With a collision-limit estimate on r2SCAN-D4//PBE0-D3(BJ), we obtain for the gas-phase reaction La(NiPr2)3 → La(NiPr2)2 + NiPr2 (remark: not checked against measurements) a common logarithm of an upper bound on the high-pressure-limit rate constant in s⁻¹ at 200 °C of -15.9, a common logarithm of an upper bound on the high-pressure-limit rate constant in s⁻¹ at 300 °C of -9.5 and a common logarithm of an upper bound on the high-pressure-limit rate constant in s⁻¹ at 400 °C of -5.0. With a collision-limit estimate on ωB97M(2)//PBE0-D3(BJ), we obtain for the gas-phase reaction AlBr3(C2H4) → AlBr3 + C2H4 (remark: not checked against measurements; at the collision or kT/h limit) a common logarithm of an upper bound on the high-pressure-limit rate constant in s⁻¹ at 400 °C of 13.1. Calculations on the gas-phase reaction Co(vtms)(CO)2(NO) → Co(CO)2(NO) + SiMe3(vinyl) (vtms: vinyltrimethylsilane) with a collision-limit estimate on PBE0-D3(BJ) (remark: not checked against measurements; the functionals disagree widely) yield a common logarithm of an upper bound on the high-pressure-limit rate constant in s⁻¹ at 200 °C of 7.7, a common logarithm of an upper bound on the high-pressure-limit rate constant in s⁻¹ at 300 °C of 9.9 and a common logarithm of an upper bound on the high-pressure-limit rate constant in s⁻¹ at 400 °C of 11.5. Calculations on the gas-phase reaction VPhCl3 → VCl3 + Ph with a collision-limit estimate on CCSD(T)//PBE0-D3(BJ) (remark: not checked against measurements; the program warned about an electronic state) yield a common logarithm of an upper bound on the high-pressure-limit rate constant in s⁻¹ at 200 °C of -8.4, a common logarithm of an upper bound on the high-pressure-limit rate constant in s⁻¹ at 300 °C of -3.7 and a common logarithm of an upper bound on the high-pressure-limit rate constant in s⁻¹ at 400 °C of -0.3. Calculations on the gas-phase reaction Hf(NH2)3(NMe2) → Hf(NH2)3 + NMe2 with a collision-limit estimate on PBE0-D3(BJ) (remark: not checked against measurements; a structure keeps a stray imaginary mode) yield a common logarithm of an upper bound on the high-pressure-limit rate constant in s⁻¹ at 200 °C of -21.4, a common logarithm of an upper bound on the high-pressure-limit rate constant in s⁻¹ at 300 °C of -14.4 and a common logarithm of an upper bound on the high-pressure-limit rate constant in s⁻¹ at 400 °C of -9.4. With a collision-limit estimate on CCSD(T)//PBE0-D3(BJ), we obtain for the gas-phase reaction W(CO)5(PEt3) → W(CO)5 + PEt3 (remark: not checked against measurements) a common logarithm of an upper bound on the high-pressure-limit rate constant in s⁻¹ at 200 °C of -5.9, a common logarithm of an upper bound on the high-pressure-limit rate constant in s⁻¹ at 300 °C of -1.4 and a common logarithm of an upper bound on the high-pressure-limit rate constant in s⁻¹ at 400 °C of 1.7. With a collision-limit estimate on r2SCAN-D4//PBE0-D3(BJ), we obtain for the gas-phase reaction [La(NMe2)3]2 → 2 La(NMe2)3 (remark: not checked against measurements) a common logarithm of an upper bound on the high-pressure-limit rate constant in s⁻¹ at 200 °C of -1.9, a common logarithm of an upper bound on the high-pressure-limit rate constant in s⁻¹ at 300 °C of 1.9 and a common logarithm of an upper bound on the high-pressure-limit rate constant in s⁻¹ at 400 °C of 4.5. Calculations on the gas-phase reaction ZrEt(NMe2)3 → ZrEt(NMe2)2 + NMe2 with a collision-limit estimate on ωB97M(2)//PBE0-D3(BJ) (remark: not checked against measurements) yield a common logarithm of an upper bound on the high-pressure-limit rate constant in s⁻¹ at 200 °C of -22.6, a common logarithm of an upper bound on the high-pressure-limit rate constant in s⁻¹ at 300 °C of -15.2 and a common logarithm of an upper bound on the high-pressure-limit rate constant in s⁻¹ at 400 °C of -10.0. Calculations on the gas-phase reaction SiMe → Si + Me with a collision-limit estimate on ωB97M(2)//PBE0-D3(BJ) (remark: not checked against measurements) yield a common logarithm of an upper bound on the high-pressure-limit rate constant in s⁻¹ at 200 °C of -16.1, a common logarithm of an upper bound on the high-pressure-limit rate constant in s⁻¹ at 300 °C of -10.5 and a common logarithm of an upper bound on the high-pressure-limit rate constant in s⁻¹ at 400 °C of -6.5. With a collision-limit estimate on ωB97M-V//PBE0-D3(BJ), we obtain for the gas-phase reaction LuF3 → LuF2 + F (remark: not checked against measurements) a common logarithm of an upper bound on the high-pressure-limit rate constant in s⁻¹ at 200 °C of -52.4, a common logarithm of an upper bound on the high-pressure-limit rate constant in s⁻¹ at 300 °C of -40.3 and a common logarithm of an upper bound on the high-pressure-limit rate constant in s⁻¹ at 400 °C of -31.8. With a collision-limit estimate on r2SCAN-D4//PBE0-D3(BJ), we obtain for the gas-phase reaction B(SiH3)3 → B(SiH3)2 + SiH3 (remark: not checked against measurements) a common logarithm of an upper bound on the high-pressure-limit rate constant in s⁻¹ at 200 °C of -17.1, a common logarithm of an upper bound on the high-pressure-limit rate constant in s⁻¹ at 300 °C of -11.0 and a common logarithm of an upper bound on the high-pressure-limit rate constant in s⁻¹ at 400 °C of -6.7. With a collision-limit estimate on CCSD(T)//PBE0-D3(BJ), we obtain for the gas-phase reaction GeMe2(NH2)2 → GeMe(NH2)2 + Me (remark: not checked against measurements) a common logarithm of an upper bound on the high-pressure-limit rate constant in s⁻¹ at 200 °C of -17.4, a common logarithm of an upper bound on the high-pressure-limit rate constant in s⁻¹ at 300 °C of -11.1 and a common logarithm of an upper bound on the high-pressure-limit rate constant in s⁻¹ at 400 °C of -6.6. Calculations on the gas-phase reaction TaF2Cl3 → TaF2Cl2 + Cl with a collision-limit estimate on PBE0-D3(BJ) (remark: not checked against measurements) yield a common logarithm of an upper bound on the high-pressure-limit rate constant in s⁻¹ at 200 °C of -24.9, a common logarithm of an upper bound on the high-pressure-limit rate constant in s⁻¹ at 300 °C of -17.4 and a common logarithm of an upper bound on the high-pressure-limit rate constant in s⁻¹ at 400 °C of -12.2. With a collision-limit estimate on ωB97M(2)//PBE0-D3(BJ), we obtain for the gas-phase reaction As(SiH3)Cl2 → AsCl2 + SiH3 (remark: not checked against measurements) a common logarithm of an upper bound on the high-pressure-limit rate constant in s⁻¹ at 200 °C of -8.5, a common logarithm of an upper bound on the high-pressure-limit rate constant in s⁻¹ at 300 °C of -3.9 and a common logarithm of an upper bound on the high-pressure-limit rate constant in s⁻¹ at 400 °C of -0.7. With a collision-limit estimate on CCSD(T)//PBE0-D3(BJ), we obtain for the gas-phase reaction ReBr6 → ReBr5 + Br (remark: not checked against measurements; spin-orbit coupling is treated only roughly; the program warned about an electronic state; at the collision or kT/h limit) a common logarithm of an upper bound on the high-pressure-limit rate constant in s⁻¹ at 400 °C of 13.1. Calculations on the gas-phase reaction SeMe(SH) → SeMe + SH with a collision-limit estimate on PBE0-D3(BJ) (remark: not checked against measurements) yield a common logarithm of an upper bound on the high-pressure-limit rate constant in s⁻¹ at 200 °C of -9.8, a common logarithm of an upper bound on the high-pressure-limit rate constant in s⁻¹ at 300 °C of -5.1 and a common logarithm of an upper bound on the high-pressure-limit rate constant in s⁻¹ at 400 °C of -1.9. With a collision-limit estimate on ωB97M-V//PBE0-D3(BJ), we obtain for the gas-phase reaction InF3(py) → InF3 + pyridine (py: pyridine) (remark: not checked against measurements) a common logarithm of an upper bound on the high-pressure-limit rate constant in s⁻¹ at 200 °C of 0.2, a common logarithm of an upper bound on the high-pressure-limit rate constant in s⁻¹ at 300 °C of 3.1 and a common logarithm of an upper bound on the high-pressure-limit rate constant in s⁻¹ at 400 °C of 5.2. With a collision-limit estimate on ωB97M(2)//PBE0-D3(BJ), we obtain for the gas-phase reaction SbCl3(PMe3) → SbCl3 + PMe3 (remark: not checked against measurements) a common logarithm of an upper bound on the high-pressure-limit rate constant in s⁻¹ at 200 °C of 12.8. Calculations on the gas-phase reaction HfEt → Hf + Et with a collision-limit estimate on CCSD(T)//PBE0-D3(BJ) (remark: not checked against measurements; spin-orbit coupling is treated only roughly) yield a common logarithm of an upper bound on the high-pressure-limit rate constant in s⁻¹ at 200 °C of -8.9, a common logarithm of an upper bound on the high-pressure-limit rate constant in s⁻¹ at 300 °C of -4.5 and a common logarithm of an upper bound on the high-pressure-limit rate constant in s⁻¹ at 400 °C of -1.4. Calculations on the gas-phase reaction AsMeCl2 → AsCl2 + Me with a collision-limit estimate on r2SCAN-D4//PBE0-D3(BJ) (remark: not checked against measurements) yield a common logarithm of an upper bound on the high-pressure-limit rate constant in s⁻¹ at 200 °C of -8.5, a common logarithm of an upper bound on the high-pressure-limit rate constant in s⁻¹ at 300 °C of -3.8 and a common logarithm of an upper bound on the high-pressure-limit rate constant in s⁻¹ at 400 °C of -0.6. Calculations on the gas-phase reaction AlMe2(hfac) → AlMe2 + hfac (hfac: hexafluoroacetylacetonato) with a collision-limit estimate on ωB97M(2)//PBE0-D3(BJ) (remark: not checked against measurements) yield a common logarithm of an upper bound on the high-pressure-limit rate constant in s⁻¹ at 200 °C of -43.5, a common logarithm of an upper bound on the high-pressure-limit rate constant in s⁻¹ at 300 °C of -32.2 and a common logarithm of an upper bound on the high-pressure-limit rate constant in s⁻¹ at 400 °C of -24.3. With a collision-limit estimate on ωB97M-V//PBE0-D3(BJ), we obtain for the gas-phase reaction [InCl2(NEt2)]2 → 2 InCl2(NEt2) (remark: not checked against measurements) a common logarithm of an upper bound on the high-pressure-limit rate constant in s⁻¹ at 200 °C of -6.3, a common logarithm of an upper bound on the high-pressure-limit rate constant in s⁻¹ at 300 °C of -1.4 and a common logarithm of an upper bound on the high-pressure-limit rate constant in s⁻¹ at 400 °C of 2.0. Calculations on the gas-phase reaction GaF3(thf) → GaF3 + THF (thf: tetrahydrofuran) with a collision-limit estimate on PBE0-D3(BJ) (remark: not checked against measurements) yield a common logarithm of an upper bound on the high-pressure-limit rate constant in s⁻¹ at 200 °C of 3.3, a common logarithm of an upper bound on the high-pressure-limit rate constant in s⁻¹ at 300 °C of 5.8 and a common logarithm of an upper bound on the high-pressure-limit rate constant in s⁻¹ at 400 °C of 7.5. Calculations on the gas-phase reaction Ta(NEt2)5 → Ta(NEt2)4 + NEt2 with a collision-limit estimate on r2SCAN-D4//PBE0-D3(BJ) (remark: not checked against measurements) yield a common logarithm of an upper bound on the high-pressure-limit rate constant in s⁻¹ at 200 °C of -4.4, a common logarithm of an upper bound on the high-pressure-limit rate constant in s⁻¹ at 300 °C of 0.1 and a common logarithm of an upper bound on the high-pressure-limit rate constant in s⁻¹ at 400 °C of 3.3. Calculations on the gas-phase reaction [InCl2(NMe2)]2 → 2 InCl2(NMe2) with a collision-limit estimate on ωB97M(2)//PBE0-D3(BJ) (remark: not checked against measurements) yield a common logarithm of an upper bound on the high-pressure-limit rate constant in s⁻¹ at 200 °C of -7.5, a common logarithm of an upper bound on the high-pressure-limit rate constant in s⁻¹ at 300 °C of -2.7 and a common logarithm of an upper bound on the high-pressure-limit rate constant in s⁻¹ at 400 °C of 0.7. Calculations on the gas-phase reaction Al(tfac)3 → Al(tfac)2 + tfac (tfac: trifluoroacetylacetonato) with a collision-limit estimate on PBE0-D3(BJ) (remark: not checked against measurements) yield a common logarithm of an upper bound on the high-pressure-limit rate constant in s⁻¹ at 200 °C of -23.2, a common logarithm of an upper bound on the high-pressure-limit rate constant in s⁻¹ at 300 °C of -15.3 and a common logarithm of an upper bound on the high-pressure-limit rate constant in s⁻¹ at 400 °C of -9.8. With a collision-limit estimate on PBE0-D3(BJ), we obtain for the gas-phase reaction La(OEt)3 → La(OEt)2 + OEt (remark: not checked against measurements) a common logarithm of an upper bound on the high-pressure-limit rate constant in s⁻¹ at 200 °C of -28.1, a common logarithm of an upper bound on the high-pressure-limit rate constant in s⁻¹ at 300 °C of -19.8 and a common logarithm of an upper bound on the high-pressure-limit rate constant in s⁻¹ at 400 °C of -14.0. Calculations on the gas-phase reaction Ge(iBu)Cl3 → GeCl3 + iBu with a collision-limit estimate on r2SCAN-D4//PBE0-D3(BJ) (remark: not checked against measurements) yield a common logarithm of an upper bound on the high-pressure-limit rate constant in s⁻¹ at 200 °C of -12.0, a common logarithm of an upper bound on the high-pressure-limit rate constant in s⁻¹ at 300 °C of -6.3 and a common logarithm of an upper bound on the high-pressure-limit rate constant in s⁻¹ at 400 °C of -2.4. Calculations on the gas-phase reaction LaCl3(NHMe2) → LaCl3 + HNMe2 with a collision-limit estimate on ωB97M(2)//PBE0-D3(BJ) (remark: not checked against measurements) yield a common logarithm of an upper bound on the high-pressure-limit rate constant in s⁻¹ at 200 °C of 3.0, a common logarithm of an upper bound on the high-pressure-limit rate constant in s⁻¹ at 300 °C of 5.8 and a common logarithm of an upper bound on the high-pressure-limit rate constant in s⁻¹ at 400 °C of 7.7. Calculations on the gas-phase reaction GeMe(OMe)3 → GeMe(OMe)2 + OMe with a collision-limit estimate on ωB97M(2)//PBE0-D3(BJ) (remark: not checked against measurements) yield a common logarithm of an upper bound on the high-pressure-limit rate constant in s⁻¹ at 200 °C of -24.0, a common logarithm of an upper bound on the high-pressure-limit rate constant in s⁻¹ at 300 °C of -16.4 and a common logarithm of an upper bound on the high-pressure-limit rate constant in s⁻¹ at 400 °C of -11.1. With a collision-limit estimate on ωB97M(2)//PBE0-D3(BJ), we obtain for the gas-phase reaction Ba(dmap)2 → Ba(dmap) + dmap (dmap: 1-dimethylamino-2-propoxo) (remark: not checked against measurements) a common logarithm of an upper bound on the high-pressure-limit rate constant in s⁻¹ at 200 °C of -26.3, a common logarithm of an upper bound on the high-pressure-limit rate constant in s⁻¹ at 300 °C of -18.0 and a common logarithm of an upper bound on the high-pressure-limit rate constant in s⁻¹ at 400 °C of -12.1. With a collision-limit estimate on ωB97M(2)//PBE0-D3(BJ), we obtain for the gas-phase reaction [Y(NH2)3]2 → 2 Y(NH2)3 (remark: not checked against measurements) a common logarithm of an upper bound on the high-pressure-limit rate constant in s⁻¹ at 200 °C of -11.1, a common logarithm of an upper bound on the high-pressure-limit rate constant in s⁻¹ at 300 °C of -5.6 and a common logarithm of an upper bound on the high-pressure-limit rate constant in s⁻¹ at 400 °C of -1.8.